LAK on r²SCAN geometries gives an O atom (bonded to 3 Ga at 1.82 to 2.00 Å) in amorphous gallium zinc oxide with an atomic Ga:Zn ratio of 2:1 (defect-free, quenched sample 8) (remark: such values missed their lab check; a learned potential made the glass; the sign means little, as η is near 1) a ¹⁷O quadrupolar coupling constant C_Q of -4.41 MHz. HSE06 on r²SCAN geometries gives an O atom (bonded to 2 In and 2 Zn; 3.09 Å from the defect) at an O vacancy holding two H (charge +2; as one H on metal and a hydroxyl; the missing O was bonded to 3 In and 1 Zn; nearest metals In at 2.1 Å, In at 2.1 Å, Zn at 2.5 Å, In at 2.6 Å and Zn at 3.2 Å) in amorphous phase of In-Ga-Zn-O with 2:1:3 cation stoichiometry (remark: such values missed their lab check; a learned potential made the glass) a ¹⁷O quadrupolar coupling constant C_Q of -1.02 MHz. LAK on r²SCAN geometries predicts that an O atom (bonded to 3 In and 1 Zn at 1.98 to 2.26 Å) in amorphous In-Zn oxide (In:Zn = 1:2) (defect-free, quenched sample 3) (remark: such values missed their lab check; a learned potential made the glass) has a ¹⁷O quadrupolar coupling constant C_Q of -2.27 MHz. r2SCAN meta-GGA gives an O atom (bonded to 1 In, 2 Ga and 1 Zn; 2.57 Å from the defect) at an O vacancy (charge 0; the missing O was bonded to 1 In, 2 Ga and 1 Zn; nearest metals Ga at 1.5 Å, Zn at 1.7 Å, Ga at 2.3 Å, In at 2.3 Å and Ga at 3.5 Å) in amorphous phase of In-Ga-Zn-O with 1:4:1 cation stoichiometry (remark: such values missed their lab check; a learned potential made the glass) a ¹⁷O quadrupolar coupling constant C_Q of -3.00 MHz and a η_Q of 0.21. LAK on r²SCAN geometries gives an O atom (bonded to 3 In and 1 Ga; 2.73 Å from the defect) at an O vacancy (charge +2; the missing O was bonded to 4 In; nearest metals In at 2.0 Å, In at 2.3 Å, In at 2.5 Å, In at 2.6 Å and In at 3.1 Å) in amorphous In-Ga-Zn oxide (In:Ga:Zn = 4:1:1) (remark: such values missed their lab check; a learned potential made the glass; includes a lasting rearrangement of the glass) a ¹⁷O quadrupolar coupling constant C_Q of 3.60 MHz. r2SCAN meta-GGA gives an O atom (bonded to 1 In, 1 Ga and 1 Zn; 2.72 Å from the defect) at an O vacancy with one H 3.3 Å away (charge -1; as H on metal; the missing O was bonded to 3 In and 1 Zn; the metals nearest to the vacant site are In at 1.7 Å, In at 2.1 Å, In at 2.5 Å, In at 2.7 Å and Zn at 3.7 Å) in amorphous phase of In-Ga-Zn-O with 3:1:2 cation stoichiometry (remark: such values missed their lab check; a learned potential made the glass; it may ionize in a larger cell; metals trap two of the electrons, and in HSE06 such forms are almost never as stable as charge +1) a ¹⁷O quadrupolar coupling constant C_Q of 5.53 MHz and a η_Q of 0.72. LAK on r²SCAN geometries predicts that an O atom (bonded to 1 In and 2 Ga; 2.59 Å from the defect) at an O vacancy holding one H (charge -1; as H on metal; the missing O was bonded to 1 In, 1 Ga and 1 Zn; nearest metals Zn at 1.9 Å, Ga at 1.9 Å, In at 2.2 Å, Ga at 3.2 Å and In at 3.7 Å) in amorphous phase of In-Ga-Zn-O with 3:2:1 cation stoichiometry (remark: such values missed their lab check; a learned potential made the glass; metals trap two of the electrons, and in HSE06 such forms are almost never as stable as charge +1) has a ¹⁷O quadrupolar coupling constant C_Q of 5.08 MHz. HSE06 on r²SCAN geometries gives an O atom (bonded to 1 In and 2 Zn; 3.16 Å from the defect) at an O vacancy holding one H (charge -1; as H on metal; the missing O was bonded to 2 In and 2 Zn; nearest metals Zn at 1.8 Å, Zn at 2.0 Å, In at 2.3 Å, In at 2.7 Å and Zn at 3.4 Å) in amorphous indium zinc oxide with an atomic In:Zn ratio of 1:5 (remark: such values missed their lab check; a learned potential made the glass; it may ionize in a larger cell; metals trap two of the electrons, and in HSE06 such forms are almost never as stable as charge +1) a ¹⁷O quadrupolar coupling constant C_Q of 3.36 MHz. LAK on r²SCAN geometries predicts that an O atom (bonded to 1 In and 2 Ga; 3.54 Å from the defect) at an O vacancy holding one H (charge -1; as H on metal; the missing O was bonded to 1 In and 3 Ga; nearest metals In at 1.5 Å, Ga at 1.7 Å, Ga at 2.1 Å, Ga at 2.7 Å and Ga at 3.0 Å) in amorphous indium gallium oxide with an atomic In:Ga ratio of 1:1 (remark: such values missed their lab check; a learned potential made the glass; metals trap two of the electrons, and in HSE06 such forms are almost never as stable as charge +1; includes a lasting rearrangement of the glass) has a ¹⁷O quadrupolar coupling constant C_Q of 3.87 MHz. LAK on r²SCAN geometries predicts that an O atom (bonded to 1 In, 1 Ga and 1 Zn; 2.78 Å from the defect) at an O vacancy (charge 0; the missing O was bonded to 2 Ga and 1 Zn; nearest metals Ga at 1.7 Å, Ga at 1.7 Å, Zn at 2.8 Å, Ga at 3.2 Å and Ga at 3.3 Å) in amorphous phase of In-Ga-Zn-O with 1:3:2 cation stoichiometry (remark: such values missed their lab check; a learned potential made the glass) has a ¹⁷O quadrupolar coupling constant C_Q of 4.78 MHz. LAK on r²SCAN geometries predicts that an O atom (bonded to 3 Ga; 3.31 Å from the defect) at an O vacancy holding two H (charge +2; as one H on metal and a hydroxyl; the missing O was bonded to 2 In and 1 Ga; nearest metals Ga at 1.9 Å, In at 2.3 Å, In at 2.4 Å, In at 3.4 Å and Ga at 3.5 Å) in amorphous In-Ga oxide (In:Ga = 1:2) (remark: such values missed their lab check; a learned potential made the glass; includes a lasting rearrangement of the glass) has a ¹⁷O quadrupolar coupling constant C_Q of 6.17 MHz. r2SCAN meta-GGA predicts that an O atom (bonded to 2 Ga and 1 Zn; 3.21 Å from the defect) at an O vacancy holding two H (charge +2; as one H on metal and a hydroxyl; the missing O was bonded to 1 In, 2 Ga and 1 Zn; nearest metals Ga at 1.8 Å, Ga at 2.3 Å, In at 2.4 Å, Zn at 2.8 Å and Ga at 3.4 Å) in amorphous phase of In-Ga-Zn-O with 2:3:1 cation stoichiometry (remark: such values missed their lab check; a learned potential made the glass) has a ¹⁷O quadrupolar coupling constant C_Q of 5.69 MHz and a η_Q of 0.48.